crystal; space group; case; functional; mean outward displacement of first-shell atoms from the defect site [Å]; maximum host-atom displacement [Å]
VNbO4; P-6m2, hexagonal; neutral Vac_{Nb} center, 24 atoms per supercell; rVV10; 0.124; 0.175